Computed values

With LDA, we obtain for Heusler MnPd$_2$Sn a ΔH$_f$ of -0.28 eV atom⁻¹. With AM05, we obtain for ordered Si$_{0.5}$Ge$_{0.5}$ in Pmma a computed minimum direct band gap of 0.550 eV.